* rhombohedral Mn₃Co₃Si₂ (space group No. 160): DFT (PBEsol) (remark: doubtful: the cells may be in different spin or electronic states, so their differences needn't come from the stated change) total magnetic moment per atom 1.00 μ_B/atom
* monoclinic Ta₆WMo₅ (space group No. 12), Hf_Mo (site 3 of 3), on 1 of 10 sublattice sites: hybrid DFT (HSE06) near-Fermi-level density of states (DOS, window half-width ≈ 0.4 eV) 0.648 states/eV per atom
* tetragonal CsRbNa₂Se₂ (space group No. 99), Pb_Na, on 1 of 8 sublattice sites: PET-OMat-S (machine-learned potential) substitution energy 2.06 eV
* tetragonal CaPtAl(100) surface (space group No. 129), 4.2 Å slab: DFT (r2SCAN) theoretical energy gap 0.00 eV
* monoclinic MnFe₂Ni₃(100) surface (space group No. 12), 14.9 Å slab: r²SCAN+rVV10 (remark: doubtful: it includes the strain energy of another functional's geometry) surface energy 2.57 J/m2
* tetragonal CrAu₃ (space group No. 139), neutral Nᵢ, supercell size: 32 atoms: DFT (r2SCAN) near-Fermi-level density of states (DOS, window half-width ≈ 0.4 eV) 0.329 states/eV per atom, spin polarization ratio near the Fermi energy -12.49 %, net spin magnetic moment per cell 2.17 Bohr magnetons, largest on-site spin moment 3.874 Bohr magnetons
* monoclinic Zr₃Cr₂N₅ (space group No. 12): PET-OMat-S (machine-learned potential) heat of formation -1.21 eV per atom
* monoclinic KCu₃Se₂ (space group No. 12), neutral Kᵢ, pure-element reservoirs, 36-atom supercell: DFT (PBEsol) E_form 1.73 eV